First-principles data

Crystal	Space group	Case	Theory	Remark	Theoretical band gap [eV]
MgPb2S2Se	Immm	-	r2SCAN meta-GGA	-	0.77
Hf2GaSb3	P-4m2	under 4.5 GPa pressure	HISS	-	0.00
ZrTiNSe	R3m	-	AM05	-	0.00
CsSiS3	P-1	-	HSE06 hybrid DFT	doubtful: the cell's symmetry or starting geometry may have kept it from a lower structure	3.33